DFT results

VFeCoNi [Pmmm]
functional: r2SCAN
elastic constant (C44): 168 GPa
elastic constant (C55): 167 GPa
elastic constant (C66): 150 GPa

LuFe<sub>2</sub>Si<sub>2</sub> [I4/mmm]
functional: r2SCAN
elastic constant (C11): 183 GPa
elastic constant (C12): 119 GPa
elastic constant (C13): 85.0 GPa
elastic constant (C33): 263 GPa
elastic constant (C44): 79.8 GPa
elastic constant (C66): 104 GPa

SrAg<sub>2</sub>GaSn [I4mm]
functional: r2SCAN
elastic constant (C11): 101 GPa
elastic constant (C12): 24.3 GPa
elastic constant (C13): 50.9 GPa
elastic constant (C33): 88.9 GPa
elastic constant (C66): 15.6 GPa

Mg3Pt2Ga4 [C2/m]
functional: r2SCAN
elastic constant (C46): -11.4 GPa

Ti3FeRu4 [P4/mmm]
functional: r2SCAN
elastic constant (C11): 421 GPa
elastic constant (C12): 138 GPa
elastic constant (C13): 130 GPa
elastic constant (C33): 420 GPa
elastic constant (C44): 95.4 GPa
elastic constant (C66): 105 GPa

Ta<sub>2</sub>NbGe<sub>6</sub> [C222]
functional: r2SCAN
elastic constant (C11): 295 GPa
elastic constant (C12): 73.2 GPa
elastic constant (C13): 78.1 GPa
elastic constant (C22): 298 GPa
elastic constant (C23): 78.3 GPa
elastic constant (C33): 412 GPa

YNbN<sub>2</sub> [P6<sub>3</sub>/mmc]
functional: r2SCAN
elastic constant (C11): 452 GPa
elastic constant (C12): 142 GPa
elastic constant (C13): 128 GPa
elastic constant (C33): 524 GPa
elastic constant (C44): 170 GPa

ScPd<sub>2</sub>Si<sub>2</sub> [I4/mmm]
functional: r2SCAN
elastic constant (C11): 190 GPa
elastic constant (C12): 99.2 GPa
elastic constant (C13): 135 GPa
elastic constant (C33): 240 GPa
elastic constant (C44): 55.2 GPa
elastic constant (C66): 42.0 GPa

ZrPtCuAl [F-43m]
functional: r2SCAN
elastic constant (C11): 196 GPa
elastic constant (C12): 153 GPa
elastic constant (C44): 38.2 GPa

Er<sub>7</sub>FeI<sub>12</sub> [R-3]
functional: r2SCAN+rVV10
elastic constant (C15): -0.3 GPa

RbPdAlF<sub>6</sub> [Pnma]
functional: r2SCAN
elastic constant (C44): 42.6 GPa
elastic constant (C55): 23.5 GPa
elastic constant (C66): 27.3 GPa

Cu<sub>3</sub>Ag [Pmmm]
functional: r2SCAN
elastic constant (C44): 82.5 GPa
elastic constant (C55): 40.2 GPa
elastic constant (C66): 79.1 GPa

C<sub>14</sub>H<sub>14</sub>O<sub>3</sub> [P-1]
functional: r2SCAN+rVV10
elastic constant (C11): 21.1 GPa
elastic constant (C12): 6.6 GPa
elastic constant (C13): 6.6 GPa
elastic constant (C22): 31.8 GPa
elastic constant (C23): 8.6 GPa
elastic constant (C33): 31.2 GPa

MgFeScO<sub>4</sub> [Imma]
functional: r2SCAN+U
elastic constant (C11): 275 GPa
elastic constant (C12): 99.8 GPa
elastic constant (C13): 130 GPa
elastic constant (C22): 314 GPa
elastic constant (C23): 129 GPa
elastic constant (C33): 256 GPa

Y<sub>4</sub>Ir<sub>7</sub>Sn<sub>6</sub> [Im-3m]
functional: r2SCAN
elastic constant (C11): 269 GPa
elastic constant (C12): 91.6 GPa
elastic constant (C44): 89.5 GPa

Ca6MgAg5 [P2/m]
functional: r2SCAN
elastic constant (C11): 56.1 GPa
elastic constant (C12): 29.8 GPa
elastic constant (C13): 25.9 GPa
elastic constant (C22): 51.2 GPa
elastic constant (C23): 27.0 GPa
elastic constant (C33): 56.1 GPa

CsCuS<sub>4</sub> [P2<sub>1</sub>2<sub>1</sub>2<sub>1</sub>]
functional: r2SCAN+rVV10
elastic constant (C11): 86.8 GPa
elastic constant (C12): 10.4 GPa
elastic constant (C13): 7.2 GPa
elastic constant (C22): 29.8 GPa
elastic constant (C23): 9.8 GPa
elastic constant (C33): 32.7 GPa

La<sub>6</sub>ZnSi<sub>2</sub> [Immm]
functional: r2SCAN
elastic constant (C44): 24.7 GPa
elastic constant (C55): 22.5 GPa
elastic constant (C66): 20.0 GPa

V<sub>5</sub>Cr [Cmmm]
functional: r2SCAN
elastic constant (C44): 20.1 GPa
elastic constant (C55): 76.6 GPa
elastic constant (C66): 15.7 GPa

BaSrGeSe<sub>4</sub> [P2<sub>1</sub>/m]
functional: r2SCAN+rVV10
elastic constant (C44): 17.9 GPa
elastic constant (C55): 25.0 GPa
elastic constant (C66): 5.1 GPa
elastic constant (C15): -13.7 GPa
elastic constant (C25): 1.7 GPa
elastic constant (C35): 7.9 GPa

magnesium hexafluorostannate [P312]
functional: r2SCAN
elastic constant (C11): 80.8 GPa
elastic constant (C12): 28.2 GPa
elastic constant (C13): 38.5 GPa
elastic constant (C33): 121 GPa
elastic constant (C44): 54.3 GPa
elastic constant (C15): 1.0 GPa

Lu<sub>4</sub>Zr<sub>3</sub>O<sub>12</sub> [P-1]
functional: r2SCAN
elastic constant (C45): -1.3 GPa
elastic constant (C46): 1.8 GPa
elastic constant (C56): 5.5 GPa

Fe(TeO<sub>3</sub>)F [P2<sub>1</sub>/c]
functional: r2SCAN+U
elastic constant (C11): 87.7 GPa
elastic constant (C12): 35.0 GPa
elastic constant (C13): 50.7 GPa
elastic constant (C22): 95.5 GPa
elastic constant (C23): 56.8 GPa
elastic constant (C33): 206 GPa

Hf<sub>5</sub>AlSn<sub>2</sub> [I4/mcm]
functional: r2SCAN
elastic constant (C11): 233 GPa
elastic constant (C12): 97.6 GPa
elastic constant (C13): 61.2 GPa
elastic constant (C33): 207 GPa
elastic constant (C44): 38.4 GPa
elastic constant (C66): 77.2 GPa